Calculated properties

DFT (r2SCAN) run on HfTi2NiPd3As4 (Pm) finished: Ni–As nearest-neighbor distance = 2.32 Å, Pd–As nearest-neighbor distance = 2.42 Å, Ti–As nearest-neighbor distance = 2.52 Å, Hf–As nearest-neighbor distance = 2.73 Å
r²SCAN+rVV10 run on Sr₂Cs₃Br₄Cl₃ (Imm2) finished: Sr–Cl nearest-neighbor distance = 2.80 Å, Sr–Br nearest-neighbor distance = 2.95 Å, Cs–Br nearest-neighbor distance = 3.52 Å, Cs–Cl nearest-neighbor distance = 3.81 Å
DFT (r2SCAN) run on WErO₄Br (P1̄) finished: W–O nearest-neighbor distance = 1.76 Å, Er–O nearest-neighbor distance = 2.21 Å, Er–Br nearest-neighbor distance = 2.87 Å
DFT (r2SCAN) run on Au₂PdCa₈ (C2/m) finished: Ca–Au nearest-neighbor distance = 3.01 Å, Ca–Pd nearest-neighbor distance = 3.02 Å
DFT (r2SCAN) run on Au₄Pd₃Mg (C222) finished: Pd–Au nearest-neighbor distance = 2.80 Å, Mg–Au nearest-neighbor distance = 2.82 Å
DFT (r2SCAN) run on Cu₂NdLaO₄ (P3̄m1) finished: Cu–O nearest-neighbor distance = 1.80 Å, Nd–O nearest-neighbor distance = 2.41 Å, La–O nearest-neighbor distance = 2.43 Å
DFT (r2SCAN) run on K6PbF8 (R-3) finished: Pb–F nearest-neighbor distance = 2.44 Å, K–F nearest-neighbor distance = 2.63 Å
DFT (r2SCAN) run on Al₂Ga₂Sr (I4/mmm) finished: nearest-neighbour Ga–Ga distance = 2.55 Å, Ga–Al nearest-neighbor distance = 2.63 Å, Sr–Ga nearest-neighbor distance = 3.34 Å
r²SCAN+rVV10 run on Ba2AsTe5 (Cm) finished: As–Te nearest-neighbor distance = 2.63 Å, nearest-neighbour Te–Te distance = 2.80 Å, Ba–Te nearest-neighbor distance = 3.57 Å
DFT (r2SCAN) run on RhFeSe₄ (P2₁/c) finished: nearest-neighbour Se–Se distance = 2.50 Å, Fe–Se nearest-neighbor distance = 2.51 Å, Rh–Se nearest-neighbor distance = 2.51 Å
r²SCAN+rVV10 run on K3MnU2Se6 (C2/m) finished: Mn–Se nearest-neighbor distance = 2.81 Å, U–Se nearest-neighbor distance = 2.87 Å, K–Se nearest-neighbor distance = 3.25 Å
DFT (r2SCAN) run on PaLaPbO₂ (I4mm) finished: Pa–O nearest-neighbor distance = 2.26 Å, La–O nearest-neighbor distance = 2.47 Å, Pb–Pa nearest-neighbor distance = 3.50 Å
DFT (r2SCAN) run on Rh₂CrK₂S₆ (C2/m) finished: Rh–S nearest-neighbor distance = 2.38 Å, Cr–S nearest-neighbor distance = 2.42 Å, K–S nearest-neighbor distance = 3.14 Å
DFT (r2SCAN) run on Mg2Ga2Al3 (Cmmm) finished: nearest-neighbour Ga–Ga distance = 2.61 Å, nearest-neighbour Al–Al distance = 2.72 Å, Mg–Ga nearest-neighbor distance = 2.82 Å
DFT (r2SCAN) run on AgPdSrAs₂ (P4/nmm) finished: Pd–As nearest-neighbor distance = 2.50 Å, Ag–As nearest-neighbor distance = 2.73 Å, Sr–As nearest-neighbor distance = 3.37 Å
DFT (r2SCAN) run on Al₆Au₁₂Cu (R3̄) finished: Au–Al nearest-neighbor distance = 2.55 Å, Cu–Au nearest-neighbor distance = 2.80 Å